Calculated properties

According to HSE06@PBE, BiIn$_{2}$O$_{6}$Y [P$\bar{3}$m1] (+4.5% biaxial strain in the (0001) plane, other dimensions held) has a computed lowest direct bandgap of 3.457 eV.
At the SevenNet-l3i5 (machine-learned potential) level, Gd$_{2}$SeTe [R$\bar{3}$m] shows a formation energy from the elements of -1.64 eV atom⁻¹.
According to PBE+D3, MgO$_{2}$Zn [P3m1] (at 7.5 GPa) has a mean atomic volume of 11.6 Å^3/atom.
At the PW91 level, NaCl-type barium sulfide (+2% uniaxial strain along [110]) shows a computed bandgap energy of 2.12 eV. Measurements on unstrained BaS (rock salt, Fm-3m) find a band gap of 3.8 eV.
According to WC, nickel (Ni) [I4/mmm] (at 2 GPa) has a magnetic moment per atom of 0.58 Bohr magnetons per atom. Experiment gives Ni (fcc, Fm-3m) at ambient pressure a saturation moment per atom of 0.604 μB.
At the revTPSS level, iodine trifluoride (IF$_{3}$) [Cmc2$_{1}$] (+3% shear strain between [001] and [010]) shows a computed bandgap energy of 2.03 eV.
According to GGA-PBEsol, InGa2AlP4 [Amm2] (-3% biaxial strain in the (100) plane) has a first-shell Al bond distance (max.) of 2.392 Å and a strain along the (100) plane normal of 2.139 %.
At the MACE-MPA-0 (machine-learned potential) level, NbWN2Br2 [Cm] (remark: doubtful: it includes the strain energy of another functional's geometry) shows a formation energy from the elements of -0.36 eV atom⁻¹.